{"formula": "HgAuAgSiSeTe3", "sg": "#1", "xc": "PET-OMAD-S (machine-learned potential)", "formation energy per atom [eV per atom]": -0.1}
{"formula": "Al4In2N5As", "sg": "#8", "xc": "GGA-PBEsol", "formation energy per atom [eV per atom]": -0.7}
{"formula": "PdIr2Ge3", "sg": "#123", "xc": "GGA-PBEsol", "formation energy per atom [eV per atom]": -0.1}
{"formula": "GaCu2SbSe4", "sg": "#121", "xc": "mBEEF", "formation energy per atom [eV per atom]": -0.2}